DFT results

Mg and Mo co-doped wurtzite GaN (25% and 8.33% of cation sites, respectively), zero external stress, random alloy modelled by one Ga32Mg12Mo4N48 SQS, no domain walls | DFT (r2SCAN) (remark: not checked against measurements; the gap is narrow, which makes responses unsure) | piezoelectric constant e33: 0.97 C/m² | piezoelectric constant e31: -0.32 C/m² | piezoelectric constant e15: -0.22 C/m² | piezoelectric constant e31,f of a clamped film: -0.64 C/m²
wurtzite AlN:B with 16.7% cation substitution and B columns running along the c axis, Al40B8N48 periodic cell, no epitaxial constraint, relaxed lattice, free of domain walls | DFT-LDA (remark: not checked against measurements) | piezoelectric constant e33: 1.68 C/m² | piezoelectric constant e31: -0.63 C/m² | piezoelectric constant e15: -0.27 C/m² | piezoelectric constant e31,f of a clamped film: -1.19 C/m²
Be and Ti co-doped wurtzite AlN (12.5% and 12.5% of cation sites, respectively), zero external stress, random alloy modelled by one Al36Be6Ti6N48 SQS, no domain walls | DFT (r2SCAN) (remark: not checked against measurements) | piezoelectric constant e33: 2.06 C/m² | piezoelectric constant e31: -0.53 C/m² | piezoelectric constant e15: -0.16 C/m² | piezoelectric constant e31,f of a clamped film: -1.40 C/m²
wurtzite Al0.67Sc0.33N with Y on 12.5% of the cation sites, stress-free, one quasi-random Al26Sc16Y6N48 cell, single domain | DFT (r2SCAN) (remark: not checked against measurements) | piezoelectric constant e33: 2.70 C/m² | piezoelectric constant e31: -0.76 C/m² | piezoelectric constant e15: -0.23 C/m² | piezoelectric constant e31,f of a clamped film: -2.63 C/m²
polar Pca2₁ ZrO2 with cation-site fractions of 3.12% La and 3.12% Nb, fully relaxed, one Zr30LaNbO64 special quasirandom structure (SQS), single-domain, x_1 along the long axis and x_3 along P, with P referenced to fluorite | hybrid DFT (HSE06) (remark: not checked against measurements) | piezoelectric constant e33: -1.56 C/m² | piezoelectric constant e31: -2.45 C/m² | piezoelectric constant e32: -1.86 C/m² | piezoelectric constant e15: -0.37 C/m² | piezoelectric constant e24: 0.69 C/m²
wz-Al0.83Sc0.17N with a cation-site Lu concentration of 2.08%, zero external stress, random alloy modelled by one Al39Sc8LuN48 SQS, no domain walls | r2SCAN+rVV10 (remark: not checked against measurements) | piezoelectric constant e33: 1.95 C/m² | piezoelectric constant e31: -0.68 C/m² | piezoelectric constant e15: -0.30 C/m² | piezoelectric constant e31,f of a clamped film: -1.56 C/m²
polar orthorhombic (Pca21) Hf0.5Zr0.5O2 with Y on 12.5% of the cation sites and W on 6.25% of the cation sites, stress-free, one quasi-random Hf13Zr13Y4W2O64 cell, single domain, axis 1 the long one and 3 along the polarization as counted from fluorite | DFT (r2SCAN) (remark: not checked against measurements) | piezoelectric constant e33: -1.68 C/m² | piezoelectric constant e31: -2.41 C/m² | piezoelectric constant e32: -1.73 C/m² | piezoelectric constant e15: -0.38 C/m² | piezoelectric constant e24: 0.55 C/m²
Ge-substituted Pca2₁ ZrO2, 6.25% of cation sites, fully relaxed, one Zr30Ge2O64 special quasirandom structure (SQS), single-domain, x_1 along the long axis and x_3 along P, with P referenced to fluorite | r2SCAN+rVV10 (remark: not checked against measurements) | piezoelectric constant e33: -1.89 C/m² | piezoelectric constant e31: -2.29 C/m² | piezoelectric constant e32: -2.16 C/m² | piezoelectric constant e15: -0.39 C/m² | piezoelectric constant e24: 1.04 C/m²
polar o-Hf0.5Zr0.5O2 with 3.12% of the cations replaced by Sr and 1.56% of the O sites left vacant as compensation, (111)-oriented film, ε = +1% (biaxial), one Zr16Hf15SrO63 special quasirandom structure, monodomain, x1 along the long cell axis, x3 along P referenced to fluorite | DFT-LDA (remark: not checked against measurements) | piezoelectric constant e33: -1.43 C/m² | piezoelectric constant e31: -1.17 C/m² | piezoelectric constant e32: -1.57 C/m² | piezoelectric constant e15: -0.19 C/m² | piezoelectric constant e24: 0.69 C/m²
Li and Al co-doped wurtzite ZnO (25% and 25% of cation sites, respectively), zero external stress, random alloy modelled by one Zn24Li12Al12O48 SQS, no domain walls | r2SCAN+rVV10 (remark: not checked against measurements) | piezoelectric constant e33: 1.34 C/m² | piezoelectric constant e31: -0.54 C/m² | piezoelectric constant e15: -0.51 C/m² | piezoelectric constant e31,f of a clamped film: -1.15 C/m²
polar orthorhombic (Pca21) Hf0.5Zr0.5O2 with Y on 6.25% of the cation sites and compensating vacancies on 1.56% of the O sites, (111) film at +2% biaxial strain, one quasi-random Hf15Zr15Y2O63 cell, single domain, axis 1 the long one and 3 along the polarization as counted from fluorite | DFT (PBEsol) (remark: not checked against measurements) | piezoelectric constant e33: -1.23 C/m² | piezoelectric constant e31: -2.05 C/m² | piezoelectric constant e32: -1.77 C/m² | piezoelectric constant e15: -0.32 C/m² | piezoelectric constant e24: 0.76 C/m²
wz-Al0.67Sc0.33N with a cation-site Ga concentration of 16.7%, (0001) monodomain film, in-plane biaxial strain -1%, a single quasi-random Al24Sc16Ga8N48 configuration | DFT (r2SCAN) (remark: not checked against measurements) | piezoelectric constant e33: 1.88 C/m² | piezoelectric constant e31: -0.70 C/m² | piezoelectric constant e15: -0.31 C/m² | piezoelectric constant e31,f of a clamped film: -1.70 C/m²
wz-GaN with a cation-site La concentration of 33.3%, (0001) monodomain film, in-plane biaxial strain -3%, a single quasi-random Ga32La16N48 configuration | r2SCAN+rVV10 (remark: not checked against measurements; functionals disagree widely) | piezoelectric constant e33: -0.52 C/m²
Zn and Mo co-doped wurtzite GaN (6.25% and 2.08% of cation sites, respectively), zero external stress, random alloy modelled by one Ga44Zn3MoN48 SQS, no domain walls | hybrid DFT (HSE06) (remark: not checked against measurements) | piezoelectric constant e33: 0.69 C/m² | piezoelectric constant e31: -0.43 C/m² | piezoelectric constant e15: -0.27 C/m² | piezoelectric constant e31,f of a clamped film: -0.61 C/m²
Mg and Ti co-doped wurtzite AlN (4.17% and 4.17% of cation sites, respectively), zero external stress, random alloy modelled by one Al44Mg2Ti2N48 SQS, no domain walls | DFT-LDA (remark: not checked against measurements) | piezoelectric constant e33: 1.76 C/m² | piezoelectric constant e31: -0.66 C/m² | piezoelectric constant e15: -0.34 C/m² | piezoelectric constant e31,f of a clamped film: -1.27 C/m²
polar Pca2₁ ZrO2 with cation-site fractions of 12.5% Y and 12.5% Nb, fully relaxed, one Zr24Y4Nb4O64 special quasirandom structure (SQS), single-domain, x_1 along the long axis and x_3 along P, with P referenced to fluorite | hybrid DFT (HSE06) (remark: not checked against measurements) | piezoelectric constant e33: -2.23 C/m² | piezoelectric constant e31: -3.55 C/m² | piezoelectric constant e32: -2.61 C/m² | piezoelectric constant e15: -0.51 C/m² | piezoelectric constant e24: 0.68 C/m²